Simulation summary

the study of adsorption in BEEF-vdW (on RPBE's structures) run on tetragonal molybdenum monoboride (112) finished: BEEF-vdW uncertainty in the adsorption energy of CO = 0.14 eV
r²SCAN run on AgRhS2 (P2_1/m) finished: bulk modulus B = 98 GPa